Calculated properties

## NaMgTlPb (F-43m)
PBEsol results
PBEsol orientation-averaged coefficient of linear thermal expansion α at 300 K in the full quasiharmonic approximation: 35.5 ppm/K
PBEsol thermal expansion mode cancellation ratio −α_neg/α_pos at 300 K: 0.0 %
adiabatic compression heating coefficient at 300 K calculated with PBEsol: 16.2 K/GPa

## NbH2 (P63mc)
PBEsol, fully quasi-harmonic results
PBEsol orientation-averaged coefficient of linear thermal expansion α at 300 K in the full quasiharmonic approximation: 5.5 ppm/K

## La4Sb3 (I-43d)
PBEsol results
PBEsol orientation-averaged coefficient of linear thermal expansion α at 300 K in the full quasiharmonic approximation: 11.5 ppm/K
PBEsol thermal expansion mode cancellation ratio −α_neg/α_pos at 300 K: 0.0 %

## PmTmMg2 (Fm-3m)
PBEsol results
PBEsol orientation-averaged coefficient of linear thermal expansion α at 300 K in the full quasiharmonic approximation: 15.6 ppm/K
adiabatic compression heating coefficient at 300 K calculated with PBEsol: 8.6 K/GPa

## CaLaAlO4 (I4mm)
PBEsol, fully quasi-harmonic results
PBEsol orientation-averaged coefficient of linear thermal expansion α at 300 K in the full quasiharmonic approximation: 12.9 ppm/K

## Zr5Sn4 (P63/mcm)
PBEsol results
PBEsol orientation-averaged coefficient of linear thermal expansion α at 300 K in the full quasiharmonic approximation: 9.3 ppm/K
PBEsol thermal expansion mode cancellation ratio −α_neg/α_pos at 300 K: 0.0 %

## KW2O6 (Fm-3m)
PBEsol results
PBEsol orientation-averaged coefficient of linear thermal expansion α at 300 K in the full quasiharmonic approximation: 4.0 ppm/K
PBEsol thermal expansion mode cancellation ratio −α_neg/α_pos at 300 K: 6 %
isochoric thermal pressure coefficient γV (PBEsol, 300 to 1000 K): 3.55 MPa/K

## Hf6Zr2N (P-3m1)
PBEsol, fully quasi-harmonic results
PBEsol orientation-averaged coefficient of linear thermal expansion α at 300 K in the full quasiharmonic approximation: 6.5 ppm/K